Simulation summary

## aqueous [Ru(C$_{2}$HO$_{4}$)(H$_{2}$O)$_{5}$]⁺ ion, octahedral, singlet, ligand bound by 1 carboxyl O, protonated at carboxyl O; ligand, in any protonation state: oxalate
B3LYP-D4/C-PCM with 12 explicit outer waters results
average Ru–O bond distance for coordinated carboxy groups: 2.058 Å
average Ru–O distance to the coordinated water molecules: 2.149 Å
number of H-bonds donated by the solute to the outer waters: 9
number of HOH···solute hydrogen bonds from the outer waters: 7